* NiPtV6 [Pm-3]: r2SCAN meta-GGA bare conduction-electron plasma energy Ep 2.47 eV, unscreened plasma energy (minimum over polarisation directions) 2.26 eV, energy of the lowest-lying plasmon 11.41 eV, plasmonic quality factor −ε1/ε2 at 633 nm 0.27, solar absorptivity of the opaque material 33 %, luminous transmittance of a 10 nm thick film 13 %
* W2FePt [P4/mmm]: r2SCAN meta-GGA bare conduction-electron plasma energy Ep 5.16 eV, unscreened plasma energy (minimum over polarisation directions) 3.99 eV, energy of the lowest-lying plasmon 15.34 eV, plasmonic quality factor −ε1/ε2 at 633 nm 0.10, solar absorptivity of the opaque material 35 %, luminous transmittance of a 10 nm thick film 15 %
* NiP2Ti2 [P63/mmc]: r2SCAN meta-GGA bare conduction-electron plasma energy Ep 2.23 eV, energy of the lowest-lying plasmon 19.87 eV, solar absorptivity of the opaque material 45 %, luminous transmittance of a 10 nm thick film 28 %, width of the photon-energy range with hyperbolic dispersion 0.00 eV, mean ε2 over 800–2500 nm (interband only, no Drude term) 41
* CaPt3In2 [P6/mmm]: r2SCAN meta-GGA bare conduction-electron plasma energy Ep 5.61 eV, unscreened plasma energy (minimum over polarisation directions) 3.36 eV, energy of the lowest-lying plasmon 11.25 eV, plasmonic quality factor −ε1/ε2 at 633 nm 0.57, solar absorptivity of the opaque material 35 %, luminous transmittance of a 10 nm thick film 33 %
* Br12RhS2 [R-3m]: r²SCAN+rVV10 bare conduction-electron plasma energy Ep 1.16 eV, unscreened plasma energy (minimum over polarisation directions) 1.08 eV, energy of the lowest-lying plasmon 4.61 eV, energy width of the transparent range above the plasmon 0.00 eV, solar absorptivity of the opaque material 75 %, luminous transmittance of a 10 nm thick film 49 %
* La2Rh4Ga3Al [P-4m2]: r2SCAN meta-GGA bare conduction-electron plasma energy Ep 3.79 eV, unscreened plasma energy (minimum over polarisation directions) 3.02 eV, energy of the lowest-lying plasmon 13.43 eV, solar absorptivity of the opaque material 40 %, luminous transmittance of a 10 nm thick film 23 %, width of the photon-energy range with hyperbolic dispersion 0.00 eV
* Ca5LaS6 [C2/m]: r2SCAN meta-GGA bare conduction-electron plasma energy Ep 2.87 eV, energy of the lowest-lying plasmon 1.27 eV, interband transition threshold 3.84 eV, energy width of the transparent range above the plasmon 2.58 eV, solar absorptivity of the opaque material 73 %, luminous transmittance of a 10 nm thick film 95 %
* DyInPt2 [P63/mmc]: r2SCAN meta-GGA bare conduction-electron plasma energy Ep 4.82 eV, unscreened plasma energy (minimum over polarisation directions) 4.27 eV, energy of the lowest-lying plasmon 12.57 eV, plasmonic quality factor −ε1/ε2 at 633 nm 0.29, solar absorptivity of the opaque material 39 %, luminous transmittance of a 10 nm thick film 34 %
* AsCa4Ge [P4/mmm]: r2SCAN meta-GGA bare conduction-electron plasma energy Ep 2.61 eV, unscreened plasma energy (minimum over polarisation directions) 2.52 eV, energy of the lowest-lying plasmon 0.89 eV, energy width of the transparent range above the plasmon 0.56 eV, solar absorptivity of the opaque material 70 %, luminous transmittance of a 10 nm thick film 53 %
* Co2MgTa [Fm-3m]: r2SCAN meta-GGA bare conduction-electron plasma energy Ep 3.86 eV, energy of the lowest-lying plasmon 15.90 eV, solar absorptivity of the opaque material 47 %, luminous transmittance of a 10 nm thick film 17 %, mean ε2 over 800–2500 nm (interband only, no Drude term) 17
* Au3CuPt [C2/c]: r2SCAN meta-GGA bare conduction-electron plasma energy Ep 6.57 eV, unscreened plasma energy (minimum over polarisation directions) 6.35 eV, plasmonic quality factor −ε1/ε2 at 633 nm 0.52, solar absorptivity of the opaque material 32 %, luminous transmittance of a 10 nm thick film 30 %, width of the photon-energy range with hyperbolic dispersion 0.00 eV
* AsBa2PPt6 [R-3m]: r2SCAN meta-GGA bare conduction-electron plasma energy Ep 3.11 eV, unscreened plasma energy (minimum over polarisation directions) 2.18 eV, energy of the lowest-lying plasmon 11.67 eV, solar absorptivity of the opaque material 47 %, luminous transmittance of a 10 nm thick film 29 %, width of the photon-energy range with hyperbolic dispersion 0.00 eV
* Rh7Ir2 [P-31m]: r2SCAN meta-GGA bare conduction-electron plasma energy Ep 8.11 eV, unscreened plasma energy (minimum over polarisation directions) 8.01 eV, energy of the lowest-lying plasmon 9.01 eV, plasmonic quality factor −ε1/ε2 at 633 nm 1.0, solar absorptivity of the opaque material 17 %, luminous transmittance of a 10 nm thick film 9 %
* Mg2Co5GaB2 [P4/mbm]: r2SCAN meta-GGA bare conduction-electron plasma energy Ep 3.46 eV, unscreened plasma energy (minimum over polarisation directions) 2.74 eV, energy of the lowest-lying plasmon 16.40 eV, plasmonic quality factor −ε1/ε2 at 633 nm 0.01, solar absorptivity of the opaque material 46 %, luminous transmittance of a 10 nm thick film 31 %
* Bi2Pd9Zr [P4/mmm]: r2SCAN meta-GGA bare conduction-electron plasma energy Ep 3.24 eV, unscreened plasma energy (minimum over polarisation directions) 2.55 eV, plasmonic quality factor −ε1/ε2 at 633 nm 0.00, solar absorptivity of the opaque material 40 %, luminous transmittance of a 10 nm thick film 16 %, width of the photon-energy range with hyperbolic dispersion 0.00 eV
* Sc6MgIr5 [Immm]: r2SCAN meta-GGA bare conduction-electron plasma energy Ep 3.01 eV, unscreened plasma energy (minimum over polarisation directions) 2.89 eV, energy of the lowest-lying plasmon 13.17 eV, plasmonic quality factor −ε1/ε2 at 633 nm 0.51, solar absorptivity of the opaque material 41 %, luminous transmittance of a 10 nm thick film 41 %